First-principles data

ZrTe5 [Cmcm], ultrathin sheet, number of layers: 1 by PET-MAD-S 1.6+D3(BJ) (machine-learned potential) -> cleavage energy E_cl 0.29 J m⁻²
diamond (C) by DFT (LDA) -> bulk elastic modulus 466 GPa; vs measured: bulk modulus = 442 GPa (diamond)
InBP2 [R3m], (11-20) surface plane, 5.5 Å thick film by DFT-PBE -> mean nearest-neighbour (NN) spacing 2.088 angstrom, film thickness measured between the outermost atomic centers 4.372 angstrom, minimum distance between any two atoms 1.913 angstrom
In3P2As [I-4m2], (100) surface, 4.3 Å film by PBE+D3(BJ) (remark: doubtful: it includes the strain energy of another functional's geometry) -> surface energy σ 0.62 J m⁻²
AgNiCo2 [P3m1] by PET-OMat-S (machine-learned potential) -> second-order elastic constant C44 41.15 GPa
D023 Al3Zr [I4/mmm] by DFT-PBE -> DOS within ~0.2 eV of E_F 0.272 states/eV per atom
hexagonal BiNa3 [P63/mmc] by DFT-PBEsol -> enthalpy of formation -0.38 eV atom⁻¹; vs measured: formation enthalpy = -191 kJ/mol, or -0.494 eV/atom
ilmenite-type NbNaO3 [R-3], (10-11) surface plane, 13.4 Å thick film by DFT-PBE -> mean nearest-neighbour (NN) spacing 1.975 angstrom, film thickness measured between the outermost atomic centers 12.91 angstrom, minimum distance between any two atoms 1.774 angstrom
Mn6NdSi6 [P6/mmm] by DFT-PBE (remark: doubtful) -> volume per atom 13.4 Å3/atom
GeSi2C2Sn [P3m1], neutral vacancy on the C sublattice (next to 1 Si), calculated in a cell of 24 atoms by DFT-r2SCAN -> DOS within ~0.4 eV of E_F 0.214 states/eV per atom
clinoenstatite-type MgGeO3, (001) surface plane, 7.6 Å thick film by DFT-PBEsol (remark: doubtful: the cells may differ in a second way, such as a distortion that only some of them made, so their differences needn't come from the stated change) -> surface energy σ 1.37 J m⁻²
GeSb2Te4 [R3m], sheet, 2 layers by r²SCAN+rVV10 (remark: doubtful) -> electron affinity χ 5.16 eV